Task: estimate the DFT-PBEsol result for perovskite potassium zinc trifluoride (No. 221) (remark: without LO-TO splitting).
Answer: highest-frequency Γ mode without LO–TO splitting 422 cm^-1
Measurements on it find a highest zone-centre phonon of 440 cm⁻¹ (cubic perovskite, highest of three infrared-active f1u modes, infrared absorption).